First-principles data

crystal  case  method  remark  electron affinity [eV]
MoW2S4Se2  nanosheet  GGA-PBE  doubtful  4.14